* SrCaMgAsSb (Cmc21): DFT (PBEsol) formation energy -1.02 eV/atom
* CoPtBr6 (R-3): DFT (r2SCAN) hole mass (harmonic mean over directions) 1.850 m_e, largest spin moment on one atom 2.534 μB
* Ag3Sb (Pmmn), +2.25% biaxial strain in the (010) plane: hybrid DFT (HSE06) calculated band gap 0.00 eV; vs measured: unstrained Ag3Sb (phase not stated): band gap 0 eV (metallic, no gap)
* La4O (Pm-3m), -2.4% biaxial strain in the (110) plane: DFT-LDA volume 26.0 Å³/atom
* Mg2AuAg (I-4m2): DFT (PBEsol) (remark: without LO-TO splitting) highest zone-center phonon frequency 296 cm-1
* Pb2SnSTe2 (P3m1), -0.8% biaxial strain in the (0001) plane: DFT (r2SCAN) calculated band gap 0.55 eV
* La2PdGe (Amm2): DFT (PBEsol) formation energy -0.81 eV/atom
* YPdGa2 (R-3m): MACE-MPA-0 (machine-learned potential) formation energy -0.73 eV/atom
* ruthenium diselenide (P42/mnm): DFT (PBEsol) (remark: without LO-TO splitting) highest zone-center phonon frequency 290 cm-1
* CrAl3 (I4/mmm): DFT (PBEsol) (remark: not the ground state; without LO-TO splitting) highest zone-center phonon frequency 395 cm-1
* Al5N2As3 (I-4m2): PET-OMat-S (machine-learned potential) lowest optical phonon at the zone centre (negative if imaginary) 69.21 cm⁻¹
* hexagonal vanadium disilicide, +2.25% shear strain between [11-20] and [1-100]: SevenNet-l3i5 (machine-learned potential) lowest optical phonon at the zone centre (negative if imaginary) 121.9 cm⁻¹
* zinc-blende BeS (F-43m): DFT (r2SCAN) energy relative to the wurtzite structure -7.66 meV/atom
* Mg2Pd3As (C2/m): DFT (r2SCAN) lattice constant a 7.719 Å, lattice constant b 4.458 Å, lattice constant c 5.430 Å, density 7.870 g/cm³, mean distance to the nearest neighbour 2.706 Å, mean distance from As to its 8 nearest neighbours 2.719 Å
* Sn2Pb3Si3 (Amm2): hybrid DFT (HSE06) formation energy 0.34 eV/atom
* titanium tritelluride (P21/m), at 4 GPa: DFT-LDA density of states within about 0.2 eV of the Fermi level 0.399 states/eV per atom
* Mg2Cd2Te3S (Cm): DFT (PBEsol) volume 30.8 Å³/atom
* B8 aluminum arsenide, +1% uniaxial strain along [0001]: DFT (r2SCAN) calculated band gap 0.00 eV; vs measured: unstrained AlAs (F-43m): band gap 2.16 eV (298 K)
* V2Rh3Ir3 (P-6m2): PET-MAD-S 1.6 (machine-learned potential) shear modulus (Hill average) 155.7 GPa, Young's modulus (Hill average) 390.0 GPa, elastic constant C11 485.4 GPa, elastic constant C12 139.5 GPa, elastic constant C13 146.4 GPa, elastic constant C33 530.4 GPa
* BaLaGa2O6 (Fm-3m): DFT (PBEsol) lowest optical phonon at the zone centre (negative if imaginary) -152.0 cm⁻¹
* K2Li2ThS4 (C2/m): DFT (PBEsol) bulk modulus 33 GPa
* Pb2HfSnO6 (Imm2): DFT (PBEsol) formation energy -1.94 eV/atom
* V4FeW3 (Im-3m), +5.4% shear strain between [110] and [001]: DFT (r2SCAN) (remark: without LO-TO splitting) highest zone-center phonon frequency 332 cm-1
* Cd2Sn3O8 (C2/m), at 6 GPa: DFT (r2SCAN) longest distance from Cd to its first shell of neighbours 2.387 Å, change in volume -4.640 %
* ZrNb5N6 (P-6m2): DFT (PBEsol) formation energy -1.40 eV/atom
* Mn2GaGe (I4mm): DFT (PBEsol) formation energy -0.19 eV/atom
* cadmoselite (cadmium selenide), -0.5% biaxial strain in the (11-20) plane: bond-order (force field) energy relative to the unstrained cell 0.274 meV/atom, mean in-plane stress, positive in tension -0.387 GPa
* HfSn2PtS8 (C2/m): BEEF-vdW mean electron effective mass 0.43 m_e
* RbLiTeCl6 (P312): HISS elastic constant C33 15.95 GPa, elastic constant C44 6.07 GPa, Poisson's ratio (Hill average) 0.305, longitudinal speed of sound in a polycrystal 2.854 km/s, transverse speed of sound in a polycrystal 1.511 km/s, elastic Debye temperature 159.7 K
* ScHfIr2 (Fm-3m): hybrid DFT (HSE06) volume 17.0 Å³/atom
* LaYAg2 (Amm2): WC density of states within about 0.2 eV of the Fermi level 1.016 states/eV per atom, mean Fermi velocity 2.622 10⁵ m/s
* CdLa2SiO6 (R-3): SevenNet-l3i5 (machine-learned potential) formation energy -2.72 eV/atom